DFT (PBEsol) predicts that AlSSeTl (space group R3m, #160) (remark: without LO-TO splitting) has an ω$_{max}$(Γ) of 362 cm-1.